{"formula": "reaction Ru(CH2CHCHCH2)(PhEt)(g) + 4 NH3(g) → Ru(s) + PhEt(g) + 4 HCN(g) + 7 H2(g)", "case": "PhEt: ethylbenzene", "xc": "CCSD(T) with measured sublimation enthalpies", "reaction enthalpy at 298 K [eV]": 5.65}
{"formula": "reaction Ir(C2H4)2(acac)(g) + 23/2 N2O(g) → Ir(s) + 2 C2H4(g) + 5 CO2(g) + 23/2 N2(g) + 7/2 H2O(g)", "case": "acac: acetylacetonate", "xc": "CCSD(T) with measured sublimation enthalpies", "reaction enthalpy at 298 K [eV]": -35.70}
{"formula": "reaction MoO2Cl2(g) + 3 SiH4(g) → Mo(s) + SiCl2(g) + 2 SiH3OH(g) + 2 H2(g)", "xc": "CCSD(T) with measured sublimation enthalpies", "reaction enthalpy at 298 K [eV]": -2.15}
{"formula": "reaction Rh(CH2CHCH2)(CO)2(g) + 17/2 O3(g) → Rh(s) + 3 CO2(g) + 2 CO(g) + 17/2 O2(g) + 5/2 H2O(g)", "xc": "ωB97M-V with measured sublimation enthalpies", "remark": "this method missed its lab check", "reaction enthalpy at 298 K [eV]": -34.83}